Simulation summary

With r²SCAN, we obtain for rhombohedral Sc3S2 [R-3m] ((10-10) biaxial strain, ε = -1.5%) an average volume per atom of 19.3 A^3/atom.
Calculations on tetragonal lanthanum [I4/mmm] with DFT-LDA yield an average DOS within approximately ±0.4 eV of the Fermi level of 1.587 states/eV per atom and a largest normal-mode wavenumber at the simulation cell's Brillouin-zone center of 103.6 1/cm.
With RPA@PBEsol, we obtain for monoclinic VHg [P2_1/m] (remark: doubtful: it includes the strain energy of another functional's geometry) an E_form of 0.22 eV/atom.
Calculations on AuS2Cl [C2221] with HSE06+D3 yield a calculated minimum direct energy gap of 1.910 eV and a median ħω of optical transitions of 3.235 eV.
With EV93, we obtain for tetragonal V3Ru2 [P4/mmm] an average DOS within approximately ±0.2 eV of the Fermi level of 1.104 states/eV per atom.
Calculations on orthorhombic V2Pd3Au3 [Fmmm] with GGA-PBEsol yield a calculated E_gap of 0.00 eV.
Calculations on SnSi5C6 [R3] (-3% uniaxial strain along [0001], other dimensions held) with PET-OMAD-S (machine-learned potential) yield a strain energy E_s of 15.28 meV per atom and an axial stress under uniaxial loading (tensile positive) of -14.93 GPa.
With vdW-DF3-opt2, we obtain for NiTaNb2W4 [C2/m] a calculated E_gap of 0.00 eV.
With TASK, we obtain for Cr3Al4 [I4/mmm] a magnetization M of 0.30 μ_B/atom.
With GW (G₀W₀@r2SCAN), we obtain for tetragonal Rb4HfTe4 [I-42m] a calculated E_gap of 3.83 eV.
With HSE, we obtain for rhombohedral LaZnSbS [R-3m] a calculated minimum direct energy gap of 0.295 eV.
Calculations on MgZnGeSiAs4 [I-4] (+2.4% uniaxial strain along [110]) with MACE-MPA-0 (machine-learned potential) yield an average volume per atom of 24.0 A^3/atom.